Q: What does PET-OMAD-S (machine-learned potential) give for intermetallic Zr$_{3}$Ga$_{3}$Al$_{2}$ (Pmmm)?
A: The volume is 17.7 Å³/atom.

Q: What does HSE06 hybrid DFT give for β-molybdenum monoboride (Cmcm) (uniaxial strain ∥ [010]: +1.6%)?
A: The theoretical band gap is 0.00 eV.
Measurements on unstrained MoB (β, Cmcm) find a band gap of 0 eV (metallic, no gap).

Q: What does HSE06 hybrid DFT give for Ca$_{2}$Ag$_{7}$AuP$_{4}$ (calcium silver gold phosphide) (Pm)?
A: The density of states within about 0.4 eV of the Fermi level is 0.102 states/eV per atom.

Q: What does HLE17 give for CsNa$_{2}$TaSe$_{3}$O (Cm)?
A: The hole mass (harmonic mean over directions) is 1.532 m_e.

Task: estimate the r2SCAN meta-GGA result for BaCuPS4 (I-4) (+4.5% biaxial strain in the (001) plane).
Answer: energy relative to the unstrained cell 13.19 meV/atom and mean in-plane stress, positive in tension 1.978 GPa

Q: What does DFT (PBEsol) give for CaScCuS3 (Cmcm)?
A: The theoretical band gap is 0.82 eV.

Q: What does HSE06 hybrid DFT give for UGeO$_{4}$ (I4$_{1}$/amd)?
A: The largest spin moment on one atom is 1.699 μB.

Q: What does DFT (PBEsol) give for Mn2CrSi (I4/mmm) (remark: doubtful)?
A: The shear modulus (Hill average) is 76.39 GPa, the Young's modulus (Hill average) is 205.1 GPa, the elastic constant C11 is 372.2 GPa, the elastic constant C12 is 101.5 GPa, the elastic constant C13 is 194.5 GPa and the elastic constant C33 is 237.9 GPa.